DFT results

Ta2O5 (Pmmn, #59), uniaxial strain ∥ [010]: +3%; r2SCAN+rVV10; calculated band gap: 2.72 eV; vs expt.: unstrained Ta2O5 (phase not stated): band gap = 3.9 eV